First-principles data

Compound & Symmetry & Method & Result \\
\hline
PtCu2Se4 & No. 74 & DFT (r2SCAN) & imaginary part of the interband dielectric function at 3 eV 8.5; imaginary part of the interband dielectric function at 5 eV 5.0 \\
Ga2La2Ge & No. 63 & DFT (r2SCAN) & K0 69 GPa \\
Sn2RbBrCl4 & No. 140 & r2SCAN+rVV10 & calculated direct gap Eg,dir with spin-orbit coupling included 2.89 eV \\
BiAlNi2Hf2 & No. 122 & DFT (r2SCAN) & elastic shear modulus 79.8 GPa; E 199 GPa; Poisson ratio (ν) 0.24; crystal density 10.6 g/cc; bulk modulus −V(∂P/∂V) 130 GPa; universal elastic anisotropy index 0.03 \\